Formula & Space group & System & Theory & Remark & Result \\
\hline
InPdTi$_{2}$ & P4/mmm, no. 123 & - & PBEsol+DMFT & - & largest local d moment surviving at long times in the paramagnet 0.371 μB; largest instantaneous d-shell magnetic moment 1.693 μB; effective mass enhancement 1.368 \\
Mn$_{3}$Nb$_{2}$Ti & P4/mmm, no. 123 & uniaxial [100] strain of +1%, laterally clamped & PBEsol+DMFT & - & largest local d moment surviving at long times in the paramagnet 0.258 μB; largest instantaneous d-shell magnetic moment 1.894 μB; effective mass enhancement 1.357 \\
Ta2NbVN4 & P4mm & - & PBEsol+DMFT & not the ground state & largest local d moment surviving at long times in the paramagnet 0.947 μB; largest instantaneous d-shell magnetic moment 1.942 μB; effective mass enhancement 1.710 \\
GaInCr$_{2}$O$_{6}$ & Pm, no. 6 & - & PBEsol+DMFT & - & largest local d moment surviving at long times in the paramagnet 2.942 μB; largest instantaneous d-shell magnetic moment 3.071 μB \\
Al$_{4}$Ir$_{5}$RuMo$_{2}$ & I4/mmm, no. 139 & - & PBEsol+DMFT & - & largest local d moment surviving at long times in the paramagnet 0.092 μB; largest instantaneous d-shell magnetic moment 1.772 μB; effective mass enhancement 1.072 \\
VCuAl & P4/nmm & - & PBEsol+DMFT & - & largest local d moment surviving at long times in the paramagnet 0.226 μB; largest instantaneous d-shell magnetic moment 1.895 μB; effective mass enhancement 1.236 \\
Zn4NiAu & P4/mmm & - & PBEsol+DMFT & - & largest local d moment surviving at long times in the paramagnet 0.036 μB; largest instantaneous d-shell magnetic moment 0.864 μB; effective mass enhancement 1.093 \\
triclinic manganese tungstate (MnWO4) & #2 & - & PBEsol+DMFT & not the ground state & largest local d moment surviving at long times in the paramagnet 4.791 μB; largest instantaneous d-shell magnetic moment 4.813 μB \\